compound; symmetry; method; result
Rb₂K₃NaF₆; C2, no. 5; r²SCAN; "avg. distance from Na to its 5 NNs 2.318 Å; avg. distance from K to its 5 NNs 2.540 Å"
Na₂Li₂ZrO₄; C2/m, no. 12; r²SCAN; avg. distance from Na to its 5 NNs 2.397 Å